Computed values

K3CrO3F3 (space group R3) by r²SCAN => shortest Cr–O bond length 1.63 Å, shortest Cr–F bond length 2.05 Å, shortest K–F bond length 2.48 Å